DFT results

Formula  Space group  Case  Theory  Remark  Result
In on Ta's site in amorphous TaC  -  mean over sites  r2SCAN meta-GGA  a learned potential made the glass  QB(In) 0.84 e; volume enclosed by the zero-flux surfaces around In 15.5 Å3; magnetic moment of In 0 μB; shortest In–X distance (X = any atom) 2.32 Å
bixbyite In2O3  -  substitutional Zn on the In site paired with substitutional Zn on the In site, charge 0, on the In site with 6 O at 2.13 to 2.23 Å, atom: In with 5 O at 2.10 to 2.20 Å, 3.5 Å from the defect  r2SCAN meta-GGA  -  ground-state Bader charge of In 1.89 e; Δq_Bader(In) relative to the pristine bulk -0.05 e
TaC  Fm-3m, #225  single additional In atom, having replaced one C by kick-out, that C pushed off its site  r2SCAN meta-GGA  -  net Bader charge of indium -0.26 e; local magnetic moment on In 0 μB; relaxation volume ΔV_rel 28.1 Å3; minimum In-C distance 2.08 Å; minimum In-Ta distance 2.53 Å
zinc-blende InP  F-43m  Re on In's site, charge 0, atom: In with 4 P at 2.56 to 2.61 Å, 4.1 Å from the defect  r2SCAN meta-GGA  -  ground-state Bader charge of In 0.80 e; Δq_Bader(In) relative to the pristine bulk -0.02 e
OsAl  Pm-3m, #221  In diffusing by the vacancy mechanism, substituting for Al, as a complex with a vacant Al site  r2SCAN meta-GGA  -  net Bader charge of the In atom in the transition state 0.69 e; m_In at the TS 0 μB; defect relaxation volume in the saddle-point configuration 8.3 Å3; shortest In-Os interatomic distance at the saddle point 2.65 Å; shortest In-Al interatomic distance at the saddle point 3.00 Å